Calculated properties

| compound | symmetry | case | functional | surface energy [J m⁻²] | experimental value |
|---|---|---|---|---|---|
| NaLaTi2O6 | R32 | (01-18) surface | DFT (r2SCAN) | 1.2 | - |
| Li1 Mo16 O56 Ru1 Zn6(010) | P1, no. 1 | - | DFT (r2SCAN) | 0.2 | - |
| As4 Be1 Ge2 Zn1(116) | I-4, no. 82 | - | DFT (r2SCAN) | 0.9 | - |
| hexagonal ZnTe(11-20) | P6₃mc, no. 186 | - | DFT (r2SCAN) | 0.3 | ZnTe (F-43m): surface energy 0.56 J/m² ((110) face, fracture energy, fracture experiments) |
| Na2 O2(221) | Cmce, no. 64 | - | DFT-PBEsol | 0.5 | - |
| Co1 Fe1 Ni2(221) | P4/mmm, no. 123 | - | DFT (r2SCAN) | 2.6 | - |
| Pt1 Te5(100) | P2/m, no. 10 | - | r2SCAN+rVV10 | 0.4 | - |
| Au2 Ba1 O2(101) | I4₁/amd, no. 141 | - | DFT (r2SCAN) | 0.8 | - |
| Ba2 In1 N1(150) | Cmcm, no. 63 | - | r2SCAN+rVV10 | 0.5 | - |
| P1 S2 Ti2(0001) | R-3m, no. 166 | - | DFT (r2SCAN) | 0.1 | - |
| Cs5 Pt1 Rb1 Te2(20-1) | Pm, no. 6 | - | r2SCAN+rVV10 | 0.3 | - |
| Hf2 Sc3 Si3(11-22) | P6₃/mcm, no. 193 | - | DFT (r2SCAN) | 1.7 | - |